Simulation summary

- W deposition on an W(110) substrate by thermal ALD with sequential exposures to WF$_{6}$ and then B$_{2}$H$_{6}$, doses: 10 Pa for 2 s then 100 Pa for 10 s, with 5 s purges: a mean-field microkinetic model on rev-vdW-DF2 (worse than guessing on published processes) (remark: this model missed its lab check; self-limited growth) net W growth per cycle (300 °C) 14 atoms/nm², net W growth per cycle (400 °C) 15 atoms/nm²
- bare Mo(110) surface, band of the umbrella of CH3 bonded to three Mo (mixed with the antisymmetric deformation of CH3 bonded to three Mo; one mode per cell) at the reacting site after the step NMe2* → NMe* + CH3* (earlier: NMe2 is adsorbed alone), 1.1 nm² cell: r2SCAN+rVV10 (remark: not checked against measurements; the product may have lower forms) infrared intensity (per cell, field normal to the surface) 17 km/mol
- bare rutile SnO2(110), reaction Sn(dmae)* + Hdmae(g) → Sn(dmae)2* + H* (on O) (dmae = 2-dimethylaminoethoxide) at a top Sn atom (originally bonded to 5 O), 1.29 nm² cell: rev-vdW-DF2//r2SCAN+rVV10 (remark: not checked against measurements; a state may be metastable; crowded by its periodic images; sensitive to the slab's thickness) reaction energy of the ligand's uptake -0.10 eV
- ferroelectric orthorhombic hafnium(IV) oxide, $\mathrm{Ta_{Hf}}$-$\mathrm{Zr_{Hf}}$ complex, charge 0, spin 1/2, about C1 symmetry, nucleus: Zr with 7 O at 2.04 to 2.28 Å, part of the defect, 3.77 Å from the atom with the most spin: PBEsol on HSE06 geometries (remark: hardly checked against measurements for such a metal; the electron may be partly the host's own; the isotropic part lacks core polarization) axial ⁹¹Zr hyperfine coupling b (A∥ = a + 2b) 1.87 MHz
- hexagonal gallium mononitride, $\mathrm{Re_{Ga}}$ center, charge +2, 2 unpaired electrons, no free-carrier scattering, 1e20 defects/cm³, 300 K, relaxation-time approximation: HSE06 (partly with r2SCAN force constants) + T-matrix and Boltzmann transport (remark: the same calculation in r2SCAN missed its lab check on dopants that give free carriers; the defect's scattering is probably a little low; leaves out scattering by the defect's spin or reorientation; from a small supercell, whose images affect the defect strongly) phonon frequency (below which 50% of the heat is carried) 1.7 THz, phonon mean free path (below which 50% of the heat is carried) 1100 nm
- amorphous In-Ga oxide (In:Ga = 1:1), O atom (bonded to 1 In and 2 Ga; 3.96 Å from the defect) at interstitial H (charge +1; as a hydroxyl; nearest metals Ga at 2.3 Å, Ga at 2.5 Å, In at 2.7 Å, In at 2.8 Å and Ga at 3.3 Å): LAK on r2SCAN geometries (remark: such values missed their lab check; a learned potential made the glass; includes a lasting rearrangement of the glass) quadrupole coupling C_Q of ¹⁷O 4.34 MHz
- Ge(100)-(2×1), with one I on each dimer atom, etch step (*Ge)2(*GeI)GeI + Br(g) → (*Ge)2GeIBr + *GeI• (Br• breaking the Ge-Ge dimer bond), 1.28 nm² cell: RPBE//r2SCAN+rVV10 (remark: r2SCAN+rVV10 missed its lab check on barriers; a ligand bridges two atoms, which the equation doesn't show; its electronic state is in doubt; semilocal DFT tends to lower or remove radicals' barriers; the etchant has already bound at the start; the saddle may be that of another motion) overall barrier (largest rise from any state to a later one) 0.47 eV
- single Ti adatom on bare TiN(111), ending in Ti: r2SCAN+rVV10 (remark: this method missed its lab check on barriers; the slab's magnetism may be an artefact) hopping diffusion barrier in the easiest direction 0.097 eV
- antipolar orthorhombic (Pbca) HfO2 with Al on 3.12% of the cation sites and P on 3.12% of the cation sites, stress-free, one quasi-random Hf30AlPO64 cell: r2SCAN+rVV10 (remark: not checked against measurements) shortest edge of the pseudocubic cell 4.986 Å, middle edge of the pseudocubic cell 5.051 Å, longest edge of the pseudocubic cell 5.212 Å
- polar o-phase (Pca21) HfO$_{2}$ (111) layer between two grounded Ni (111) contacts, 6 cation planes thick, fcc Ni strained to fit the film, abrupt single-domain model, polarization counted from cubic fluorite: PBEsol on r2SCAN+rVV10 geometries (remark: not checked against measurements) out-of-plane electric field in the film (negative if it opposes the polarization) 0.2 MV/cm
- an extra Ru atom in amorphous Zn2SiO4, charge 0, mean over cells: r2SCAN (remark: a learned potential made the glass; charge or spin leaves the guest in some cells; an electronic state is unsure) strain energy of the glass (at the transition state of migration) 2.79 eV
- short-circuited Al(111)/wurtzite AlN(0001)/Al(111) capacitor, 12 cation planes thick, fcc Al strained to fit the film, abrupt single-domain model: TASK on r2SCAN+rVV10 geometries (remark: the same calculation in r2SCAN+rVV10 missed its lab check; an electrode reconstructed; includes any change in the interface's bonding) change in the electron barrier on polarization switching (pointing away from the electrode minus toward it) -0.17 eV
- wurtzite AlN [P63mc], Ge on Al's site next to O on N's site, charge +1, spin 1/2, about Cs symmetry, nucleus: N with 1 Ge at 1.90 Å and 3 Al at 1.90 to 1.93 Å, 1.9 Å from the atom with the most spin: r2SCAN on HSE06 geometries (remark: this charge is never the stable one) quadrupole coupling eQVzz/h of ¹⁴N 1.79 MHz, net spin on the atom (in its Voronoi cell) 0.110 electrons
- P on Si's site with added H near the interface of SiO2 on the polar faces of 4H-SiC, 3.2 Å into the 4H-SiC from interface 1, the Si face, (0001), of 4H-SiC against SiO2: HSE06 (remark: one site in one model; this method missed its lab check) isotropic P-31 hyperfine coupling of the atom with the most spin (charge state +1) 790.5 MHz
- Re [P63/mmc], Pd on Re's site: PBEsol on r2SCAN geometries (remark: not checked against measurements) solution energy (against bulk Pd) 0.01 eV
- diffusion of the interstitial C in bulk tetragonal MoSi2: r2SCAN+rVV10 (remark: the same calculation in r2SCAN missed its lab check) migration barrier 0.53 eV
- bixbyite diindium trioxide, $\mathrm{Mo_{In}}$-$\mathrm{F_{i}}$ complex, charge +1, spin 1/2, on the In site with 6 O at a mean 2.19 Å, about C1 symmetry: DD-PBE0 on HSE06 geometries net spin on all the F atoms 0.02 electrons, net spin on all the In atoms 0.03 electrons, net spin on all the Mo atoms 0.83 electrons, net spin on all the O atoms 0.12 electrons
- SiO$_{2}$(101) (α-cristobalite, 4.9 single silanols/nm²), reaction O-Si(NCO)3* + NH3 → O-Si(NCO)2(NH2)* + HNCO (co-reactant's ligand exchange; following O-H* + Si(NCO)4 → O-Si(NCO)3* + HNCO; the grafted Si is bonded to one O of the surface), 1.63 nm² cell: HSE06-D3(BJ)//r2SCAN+rVV10 (remark: r2SCAN+rVV10 missed its lab check on barriers; other bonds change too; the reference surface relaxed to a lower form) activation barrier (from the adsorbed state) 1.07 eV, transition-state energy (relative to the separated reactants) 0.36 eV, reverse barrier (from the adsorbed products) 0.69 eV, overall barrier (largest rise from any state to a later one, desorption included) 1.07 eV
- Ir(CH$_{2}$CHCH$_{2}$)(CO)$_{3}$(ads) → Ir(CH$_{2}$CCH$_{2}$)(CO)$_{3}$(ads) + H(ads) on Ir(111) at a NH precoverage of 5.6 nm⁻², 1.61 nm² cell: r2SCAN+rVV10//rev-vdW-DF2 (remark: the same calculation in rev-vdW-DF2 missed its lab check on clean surfaces' barriers; a bond is so stretched that an adsorbate may be little more than its pieces; a ligand is bound by another atom than usual; the layer rearranges into a higher form than its reference, and a lower one may exist; an adsorbed state may be short-lived; the layer has a lower arrangement that the search missed; the search may have missed a lower arrangement of the layer) activation barrier from the adsorbed reactant 0.28 eV
- polar orthorhombic (Pca21) ZrO$_{2}$ with Sr on 3.12% of the cation sites and Mo on 3.12% of the cation sites, stress-free, one quasi-random Zr30SrMoO64 cell, uniform polarization reversal with oxygen crossing the cation planes, through Pbcm: PBEsol (remark: the same calculation in r2SCAN+rVV10 missed its lab check; real films switch at far lower fields) intrinsic coercive field from the path's steepest slope (forward) 14.4 MV/cm, intrinsic coercive field from the path's steepest slope (backward) 15.6 MV/cm
- zinc-blende BN, Cu on B's site, charge -1, 1 unpaired electron, no free-carrier scattering, 1e20 defects/cm³, 300 K, relaxation-time approximation: r2SCAN + T-matrix and Boltzmann transport (remark: this method missed its lab check on dopants that give free carriers; the defect's scattering is probably a little low; leaves out scattering by the defect's spin or reorientation; rough, as its electronic state depends on the k-points; the force constants are rough) phonon frequency (below which 50% of the heat is carried) 10 THz, phonon mean free path (below which 50% of the heat is carried) 70 nm
- bare Rh(111) following chlorine adsorption, 8.0 × 10¹⁴ cm⁻² Cl added, 0.75 nm² cell: r2SCAN+rVV10 (remark: r2SCAN+rVV10's magnetism here may be an artefact) mean Bader charge (added Cl bonded to 3 Rh, in an fcc hollow) -0.38 e, mean Cl-Rh bond length (added Cl bonded to 3 Rh, in an fcc hollow) 2.504 Å
- gaseous Zr(NEtMe), name: (ethylmethylamido)zirconium: binary-encounter-Bethe (BEB) theory on G0W0 levels//ωB97X-D3(BJ) (remark: not checked against measurements; a ground state's spin is unsure) electron-impact ionization rate coefficient (Maxwellian electrons, kT = 2 eV) 4.4e-15 m³/s, electron-impact ionization rate coefficient (Maxwellian electrons, kT = 3 eV) 1.7e-14 m³/s, electron-impact ionization rate coefficient (Maxwellian electrons, kT = 5 eV) 5.8e-14 m³/s, electron-impact ionization rate coefficient (Maxwellian electrons, kT = 10 eV) 1.9e-13 m³/s
- amorphous ternary oxide containing indium and gallium in a mole ratio of 1 to 5, O atom (bonded to 3 Ga; to 2 Ga without the defect; 3.75 Å from the defect) at interstitial H (charge -1; as a hydroxyl; nearest metals Ga at 2.5 Å, Ga at 2.5 Å, Ga at 2.6 Å, Ga at 2.6 Å and Ga at 2.9 Å): HSE06 on r2SCAN geometries (remark: such values missed their lab check; a learned potential made the glass; metals trap two of the electrons, and in HSE06 such forms are almost never as stable as charge +1; includes a lasting rearrangement of the glass; the sign means little, as η is near 1) quadrupole coupling C_Q of ¹⁷O -5.23 MHz
- polar orthorhombic (Pca21) HfO2 with Tb on 6.25% of the cation sites and compensating vacancies on 1.56% of the O sites, stress-free, one quasi-random Hf30Tb2O63 cell: r2SCAN (remark: not checked against measurements) mean optical permittivity 4.66
- gaseous ZnMe(dmp), name: (3-dimethylaminopropyl)(methyl)zinc: binary-encounter-Bethe (BEB) theory on G0W0 levels//ωB97X-D3(BJ) (remark: this method missed its lab check) peak total electron-impact ionization cross section 23.1 Å²
- (110) BaTiO$_{3}$/BaZrO$_{3}$ perovskite SL, 1 and 1 cation planes in turn, stress-free, space group P4mm, pseudocubic axes a ≤ b, single domain at 0 K and fixed strain: r2SCAN+rVV10 with PBEsol's Born charges and ε∞ (remark: this method missed its lab check; the cell is polar, so this may be a frozen ferroelectric's response) permittivity between fields of ±1 MV/cm (normal to the layers) 60.0, polarization induced by 1 MV/cm (normal to the layers) 5.22 μC/cm², energy density stored at 1 MV/cm (normal to the layers) 2.60 J/cm³
- MgO(100) surface without adsorbates, one impact of a neutral 25 eV Ar atom, incident along the normal, aimed at a point 0.1 Å from the highest Mg atom, on a line that passes 0.10 Å from Mg at the top and 0.09 Å from O 2.1 Å below the top, slab at 0 K, at the moment of the greatest force on the projectile: HSE06 on r2SCAN geometries (remark: not checked against measurements; one trajectory, not a mean) potential energy (relative to the slab at rest and the projectile far away) 11.21 eV
- platinum dialuminide [Fm$\bar{3}$m, No. 225], $\mathrm{Zr_{Al}}$ center: optB86b-vdW on r2SCAN geometries (remark: not checked against measurements) solution energy (against bulk Zr and bulk Al) 0.52 eV
- tungsten monocarbide [P$\bar{6}$m2, No. 187], Ti diffusion by exchange with a vacancy, on W's site, paired with a vacancy of W, rich limits set by the pure elements or spontaneous vacancies, ignoring other compounds: PBEsol on r2SCAN geometries (remark: the same calculation in r2SCAN missed its lab check; may not be converged with the cell's size; diffusion in real samples may be far faster) activation energy of diffusion with equilibrium vacancies (W-rich) 10.25 eV, activation energy of diffusion with equilibrium vacancies (C-rich) 9.76 eV
- the reaction CHCHCHCHCO* + O* → CCHCHCHCO* + OH* on Pt(111): rev-vdW-DF2 (remark: this method missed its lab check) activation barrier from the separately adsorbed reactants 1.46 eV
- amorphous ternary oxide containing indium and zinc in a mole ratio of 5 to 1, In atom (with a share of the trapped electrons; neighbours O at 2.06, 2.06, 2.15 and 2.41 Å; nearest metal In at 2.83 Å; 4.22 Å from the defect) at interstitial H (charge -1; as a hydroxyl; nearest metals In at 2.6 Å, In at 3.0 Å, In at 3.0 Å, In at 3.3 Å and In at 3.3 Å): r2SCAN (remark: not checked against measurements; a learned potential made the glass; the structure isn't a minimum in HSE06; it may ionize in a larger cell; metals trap two of the electrons, and in HSE06 such forms are almost never as stable as charge +1; includes a lasting rearrangement of the glass; without the cell's charged background, about 0.2 eV higher per unit of positive charge; with the core hole its sign may differ) initial-state In 1s binding-energy shift (relative to its element's mean in the defect-free film) 0.18 eV, initial-state In 1s binding-energy shift (relative to the same atom without the defect) 0.16 eV